| Compound | Symmetry | Functional | Remark | ω_max(Γ) [cm-1] |
|---|---|---|---|---|
| LiAg2Ga | Fm-3m | PBE+D3 | without LO-TO splitting | 351 |